Calculated properties

An In atom (bonded to 5 O; to 6 O without the defect; 2.26 Å from the defect) at an O vacancy (charge 0; the missing O was bonded to 3 In and 1 Ga; nearest metals In at 1.9 Å, In at 2.1 Å, In at 2.3 Å, Ga at 2.9 Å and Zn at 3.3 Å) in amorphous oxide with a metal composition of In:Ga:Zn = 3:1:2 was studied in HSE06 on r2SCAN geometries (remark: such values missed their lab check, which had only other elements; a learned potential made the glass), where its QCC C_Q for In-115 equals -181 MHz.
Within r2SCAN+rVV10, acetic acid adsorbed on fluorinated wurtzite ZnO(0001), with 5.6 bridging F per nm² (molecular adsorption, coverage 0.92 nm⁻²) (remark: not checked against measurements; the slab has an unscreened polarization field; at best metastable, as a reacted form is lower in r2SCAN+rVV10) is found to have an adsorption energy (negative if bound) of -1.60 eV.
Within rev-vdW-DF2, an ordered monolayer of the alkene C8H3F5 (Si-H* + R-CH=CH2 → Si-CH2CH2R*, R = pentafluorophenyl) on Si(111), with one H on each top Si atom (2.61 molecules per nm², 1 per cell) (remark: this kind of calculation missed its lab check; such tilts were far too large) is found to have a cant angle of the chains from the surface normal of 20 degrees.
Within ωB97M-V//ωB97X-D3(BJ), the gas-phase dissociation CuCl(NCMe)⁻ (rearranged) → CuCl⁻ + MeCN (NCMe: acetonitrile) (remark: not checked against measurements; the ion may have a lower form) is found to have a dissociation energy D_0 of 0.89 eV.
Within PBEsol ΔSCF on HSE06 geometries, an O atom (bonded to 2 Al at 1.72 to 1.76 Å with an angle of 139°; 5.2 Å from the defect's centre; 5.5 Å into the amorphous Al2O3 from the interface) at an O vacancy (charge 0; 3.0 Å into the amorphous Al2O3 from the interface) in a stack of non-crystalline ZrO$_{2}$ layer over a non-crystalline Al$_{2}$O$_{3}$ underlayer (remark: atoms' shifts narrowly missed their lab check; one small model of the interface; includes this model's interface dipole) is found to have a ΔBE(O 1s) vs. the interior mean of defect-free amorphous ZrO$_{2}$ of 0.31 eV, an initial-state part of ΔE$_{B}$(O 1s) w.r.t. the mean E$_{B}$ of interior sites in amorphous ZrO$_{2}$ with the defect absent of -0.78 eV and a screening contribution to the O 1s binding-energy shift with respect to the average inside the a-ZrO$_{2}$ without the defect of 1.09 eV.
Substitutional B paired with substitutional Sb in germanium (at the measured lattice, charge 0, C3v symmetry, local vibrational mode: the 2nd highest of 2, mainly a stretch of Sb-B) was studied in HSE06, where its harmonic wavenumber for a supercell of 64 lattice sites with single-k-point sampling equals 489 1/cm.
Zr_Nb in NbSi$_{2}$(10$\bar{1}$2) (Si-terminated, site depth 0.7 Å) was studied in rev-vdW-DF2, where its z(Zr) − z(top atoms of clean surface) equals -0.53 Å, its off-site relaxation distance of zirconium equals 0.22 Å, its distance from the zirconium atom to its nearest silicon neighbor equals 2.66 Å, its distance from the zirconium atom to its nearest niobium neighbor equals 3.26 Å, its QTAIM charge of Zr equals 1.25 e and its maximum relaxation distance of any host atom equals 0.17 Å.
The band of the symmetric Al-O stretch of OH bonded to two Al and Ru (mixed with the Al-O stretch of O bonded to two Al and Ru; one mode per cell) at the reacting site after the step O-H* + RuCp2 → O-Ru(C5H5)* + CpH on hydroxylated α-Al2O3(0001), with 15.3 bridging OH per nm² (1.4 nm² cell) was studied in rev-vdW-DF2 (remark: not checked against measurements; the product may have lower forms; less sure, as it couples to atoms that were held), where its IR intensity per cell from the dynamic dipole normal to the surface equals 42 km/mol.
Within ωB97M-V/SMD//B3LYP-D4, Ga–O bond cleavage in the gallium silicate cluster model [Ga(OH)$_{3}$–OSi(OH)$_{3}$]⁻ by aqueous H$_{3}$PO$_{4}$ (microsolvated by 3 extra waters, 1 mol/L etchant, metal binds the entering ligand first) (remark: this method missed its lab check; the metal has fewer neighbors than in many solids, so may react far more easily than its film; the metal may hold too few waters; ωB97M-V's barriers on metals are below measured ones; forms with a further bridge, which can be much lower, were left out) is found to have an overall free-energy barrier ΔG‡ (25 °C, largest climb from the reactants or any earlier minimum) of 36.5 kJ/mol and a log10(k$_{Eyring}$/s⁻¹) per bond at 25 °C with 1 mol/L etchant of 6.4.
Within PBE0-D3(BJ)//ωB97X-D3(BJ), the exit-channel complex of the gas-phase ReCl$_{5}$ + AlI$_{3}$ → ReCl$_{4}$I + AlClI$_{2}$ ligand exchange (triplet state) (remark: not checked against measurements; strong spin-orbit coupling is left out) is found to have a H$_{rel}$ (298 K, separated reactants as zero) of -115.9 kJ/mol.
An H atom (neighbours Zn at 1.68 Å (which has 3 O), Ga at 1.90 Å (4 O), Zn at 2.22 Å (4 O); nearest O at 2.42 and 2.46 Å) at an O vacancy with one H 4.0 Å away (charge -1; as H on metal; the missing O was bonded to 2 Ga and 2 Zn; the metals nearest to the vacant site are Ga at 1.3 Å, Zn at 1.8 Å, Zn at 2.0 Å, Zn at 3.1 Å and Ga at 3.6 Å) in amorphous In-Ga-Zn oxide (In:Ga:Zn = 1:3:6) was studied in r2SCAN (remark: such values missed their lab check, which had only other elements; a learned potential made the glass; metals trap two of the electrons, and in HSE06 such forms are almost never as stable as charge +1; includes a lasting rearrangement of the glass), where its electric quadrupole coupling constant C_Q of the ²H nucleus equals 0.041 MHz and its quadrupolar asymmetry equals 0.31.
a threefold-coordinated As with a dangling bond (bonded to one Al, one Ga and one In) near the interface of Al$_{2}$O$_{3}$ on As-terminated (001) In$_{0.5}$Ga$_{0.5}$As (1.0 Å into the In0.5Ga0.5As from interface 2, the lower As-terminated (001) face of In0.5Ga0.5As against Al2O3, total charge -1, reaction: As-H + H in a bond of the channel → bare As + H2) was studied in HISS (remark: one path at one site in one model; the bonds that change differ from those named; an end point may not be fully relaxed; the products have a lower arrangement; not checked against measurements), where its reverse activation energy equals 0.70 eV and its reaction energy, ΔE equals 0.50 eV.
Within HSE06, an O atom (bonded to 3 Si at 1.76 to 1.83 Å; 4.3 Å from the defect's centre; 1.6 Å into the amorphous SiO2 from the interface) at an O vacancy (charge +2; 0.2 Å into the amorphous SiO2 from the interface) in a stack of layer of SiO$_{2}$ on top of Si$_{3}$N$_{4}$ (remark: one small model of the interface; the defect has rebonded away from its first site) is found to have an IAO-derived net atomic charge q(O) in the ground state of -0.83 e.
the reaction Pt(CH3)3(Cp)* → Pt(CH3)2(Cp)* + CH3* on Pt(111) was studied in RPBE//rev-vdW-DF2 (remark: the reactant is unbound in this method, so this means little), where its reaction barrier measured from the adsorbed reactant equals 1.48 eV.
Within ωB97M-V//ωB97X-D3(BJ), the gas-phase dissociative ionization e⁻ + BMe3(PMe3) → BMe2(PMe3) + CH3⁺ + 2 e⁻ (remark: not checked against measurements) is found to have a thermochemical threshold at 0 K of 13.42 eV.
the reaction Al(N(CH$_{3}$)$_{2}$)2* + CuCl* → Al(N(CH$_{3}$)$_{2}$)2Cl* + Cu* on Al/Cu-terminated θ-CuAl$_{2}$(101) was studied in r2SCAN+rVV10//rev-vdW-DF2 (remark: the same calculation in rev-vdW-DF2 missed its lab check), where its activation energy E$_{a}$ (reference: reactants adsorbed separately) equals 0.23 eV.
a regular C-O bond adjacent to the SiO$_{2}$/4H-SiC(1$\bar{1}$00) interface (0.4 Å into the amorphous SiO2 from interface 1, total charge 0, reaction: C-O + H2O → C-OH + H-O) was studied in RPBE + transition-state theory with a kT/h prefactor (remark: one path at one site in one model; may include a change elsewhere in the stack; the reactants have a lower arrangement; not checked against measurements), where its log10 of the zero-point-energy-corrected forward reaction frequency in Hz (s⁻¹) at 125 °C equals -8.2 and its log10 of the zero-point-energy-corrected forward reaction frequency in Hz (s⁻¹) at 400 °C equals 0.6.
the reaction RhCl(PF3)2(g) + SiHCl3(g) → Rh(SiCl3)(PF3)2(g) + HCl(g) was studied in ωB97M-V//ωB97X-D3(BJ) (remark: not checked against measurements), where its H(TS) − ΣH(isolated starting reactants) at 298 K for step 2 of 2 on the singlet path equals -6.8 kJ/mol.
Within HSE06 ΔSCF on r2SCAN+rVV10 geometries, a C atom (in C2H5; bonded to 2 H and C, and to Si of the surface; one of 3 alike) of reacted AlEt3 (split into Al (on N) and 3 × C2H5 (on Si)) on bare β-Si3N4(0001) (coverage 0.67 per nm²) (remark: its lab check passed, but had no case like this; the surface is metastable, as it has a lower form; other products may be lower) is found to have a C 1s binding energy (referenced to the vacuum level of the adsorbate-free surface, calibrated to one measured line) of 289.71 eV.
the aqueous oxidation of the Ge-H bond of GeH$_{2}$(GeH$_{3}$)-H (a germanium cluster model) by H$_{2}$O$_{2}$ with HCl (3 extra explicit H2O, preassociated etchant at 1 mol/L, concerted oxidation) was studied in PBE0-D3(BJ)/SMD//B3LYP-D4 (remark: this method missed its lab check), where its ΔG of the reactant complex vs. separated reactants (25 °C) equals 21.7 kJ/mol, its ΔG‡ relative to separated reactants (Ge-O and H-O forming, Ge-H and O-O breaking, 25 °C) equals 106.3 kJ/mol and its Gibbs free energy of the product complex relative to the separated reactants at 25 °C equals -356.0 kJ/mol.
the breaking of the Ti-O bond by HCl(aq) in titanium silicate modeled as the cluster TiF$_{3}$-OSi(OH)$_{3}$ (3 more waters included explicitly, 1 mol dm⁻³ etchant with its components already associated, metal first takes up the new ligand) was studied in LC-ωPBE-D3(BJ)/SMD//B3LYP-D4 (remark: this method missed its lab check; includes the metal's uptake of water; the metal may hold too few waters; forms with a further bridge, which can be much lower, were left out), where its ΔG of the reactant complex vs. separated reactants (25 °C) equals -26.0 kJ/mol, its G$_{rel}$ of the 1st TS (forming Ti–Cl bond, 25 °C, zero at separated reactants) equals 8.5 kJ/mol, its G$_{rel}$ of the 1st intermediate (intact bond, new metal-bound group other than H2O, T = 25 °C, referenced to separated reactants) equals -22.6 kJ/mol, its Gibbs free energy change from the isolated reactants to the second transition state (hydrogen transfer) at 25 °C equals -17.7 kJ/mol, its relative free energy of the bond-intact second intermediate bearing a new non-aqua ligand on the metal (25 °C, sum of isolated reactants set to zero) equals -21.2 kJ/mol and its Gibbs free energy of the product complex relative to the separated reactants at 25 °C equals -21.8 kJ/mol.
the gas-phase dissociative ionization e⁻ + Pt(OH)(hfac) → Pt(hfac) + OH⁺ + 2 e⁻ (hfac: hexafluoroacetylacetonato) was studied in PBE0-D3(BJ)//ωB97X-D3(BJ) (remark: not checked against measurements), where its thermochemical threshold at 0 K equals 16.39 eV.
Ru substituting for Ni at the Σ3 (111)[1$\bar{1}$0] symmetric tilt grain boundary in CsCl-type NiAl (solute concentration per unit boundary area: 3.52 nm⁻²) was studied in LAK + Landauer transport (remark: the same calculation in r2SCAN missed its lab check on pure metals' clean boundaries; may not be converged), where its impurity-induced excess boundary resistance (resistance × area) equals 0.219 fΩ m², its resistance–area product (RA) equals 0.937 fΩ m², its mean probability of electron backscattering at the interface equals 50.3 % and its Landauer G/A equals 0.5364 ×10¹⁵ S/m².
grain-boundary diffusion of Co along the (11$\bar{2}$3)[1$\bar{1}$00] symmetric tilt boundary of hcp Ru was studied in RPBE (remark: the same calculation in r2SCAN missed its lab check), where its energy of Co in the substitutional position above its ground-state configuration there equals 0.00 eV, its energy difference between the substitutional Co–vacancy pair on Ru sites and the most stable state of Co there equals 1.46 eV and its Co interstitial(cy) energy relative to the Co ground-state configuration there equals 1.00 eV.
Within TASK, near-interface N_O plus H in an a-HfO$_{2}$/a-In$_{2}$O$_{3}$ stack (0.6 Å from interface 1 on the amorphous In$_{2}$O$_{3}$ side) (remark: one site in one model; a metastable level in HSE06; the glass itself may hold the carrier; the passivant doesn't stay bonded at the defect; includes a wider rearrangement of the stack; an unsure charge correction; its depth differs with its charge; the same calculation in HSE06 missed its lab check) is found to have an E$_{t}$ − E$_{v}$ (+6/+5), a-In$_{2}$O$_{3}$ of 1.72 eV, an E$_{t}$ − E$_{v}$ (+5/+4), a-In$_{2}$O$_{3}$ of 1.31 eV and an E$_{t}$ − E$_{v}$ (+4/+3), a-In$_{2}$O$_{3}$ of 1.35 eV.
Within rev-vdW-DF2, the band of the skeletal bend at N bonded to two C and Sn (mixed with the Sn-N stretch of N bonded to two C and Sn; skeletal bend at Sn bonded to three N and O; one mode per cell) at the reacting site after the step O-SiMe3* + Sn(NMe2)4 → O-Sn(NMe2)3* + SiMe3(NMe2) (earlier: SiMe3(NMe2) binds at O-H and loses NMe2 as HNMe2) on α-cristobalite SiO2(101) with 4.9 single silanols per nm² (1.6 nm² cell) (remark: such values missed their lab check in r2SCAN+rVV10; the product may have lower forms) is found to have a harmonic vibrational frequency of 309 1/cm.
Within PBEsol, Si diffusion along the coincidence interface of W(001) with TiN(001) (surface cell ratio 8:9, misorientation 45°, ε1 = -0.2% and ε2 = -0.2% in TiN) (remark: the same calculation in r2SCAN missed its lab check; an idealized interface) is found to have an E$_{m}$ of the Si–vacancy complex on W sites, ∥ [010] of 2.69 eV, an E$_{m}$ of the Si–vacancy complex on W sites, ∥ [$\bar{1}$00] of 2.69 eV, a silicon interstitial or interstitialcy migration barrier in the [010] direction of 3.29 eV and a silicon interstitial or interstitialcy migration barrier in the [$\bar{1}$00] direction of 3.21 eV.
N$_{2}$ adsorbed on fluorinated rutile SnO$_{2}$(110) with 4.7 terminal and 4.7 bridging F per nm² (molecular adsorption, coverage 0.78 nm⁻²) was studied in r2SCAN+rVV10, where its surface distortion energy equals 0.00 eV, its deformation energy of the adsorbate equals 0.00 eV, its interaction energy of the deformed adsorbate and surface equals -0.17 eV, its ΔE$_{c}$,nl on adsorption (nonlocal dispersion term) equals -0.09 eV, its ΔZPE of adsorption equals 0.02 eV and its maximum adsorbate vibrational wavenumber (harmonic approximation) equals 2433 1/cm.
Within PBE0-D3(BJ)//ωB97X-D3(BJ), the entrance-channel complex of the gas-phase RhH$_{2}$Cl + H$_{2}$ → RhH$_{3}$ + HCl protolysis (singlet state) (remark: not checked against measurements) is found to have a H$_{rel}$ (298 K, separated reactants as zero) of -107.9 kJ/mol.
the reaction SiHCl* → SiCl* + H* on Co/Si-terminated CoSi(100) precovered with 13.7 Si per nm² (1.17 nm² cell) was studied in rev-vdW-DF2 (remark: the surface itself rearranges), where its Si-H bond length in the transition state (breaking bond) equals 1.91 Å, its abs(ν$_{imag}$) at the TS, rigid slab equals 490 1/cm, its Bader charge on the adsorbate in the transition state (net) equals -0.50 e and its ZPE(TS) − ZPE(reactant state) equals -0.08 eV.
Within r2SCAN with semicore states, an In atom (bonded to 6 O at 2.12 to 2.25 Å) (the lower in coupling of 2 such) in amorphous oxide with a metal composition of In:Ga:Zn = 3:1:1 (sample 7, generated by quenching, no defect introduced) (remark: such values missed their lab check, which had only other elements; a learned potential made the glass) is found to have a QCC C_Q for In-115 of -171 MHz.
a 4-atom Pt cluster on bare RuO2(110) (unreacted with the surface) was studied in r2SCAN+rVV10 (remark: this method missed its lab check; the slab's magnetism may be an artefact), where its energy of the heaped or upright form relative to the flat-lying form equals -0.04 eV.